formula	system	method	remark	stable charge state across the a-In₃GaZn₂O₈ band gap [e]
In-site Al with added H close to the a-HfO₂/a-In₃GaZn₂O₈ interface	6.9 Å into the amorphous In3GaZn2O8 from interface 1	r²SCAN	one site in one model; shallow levels aren't counted	1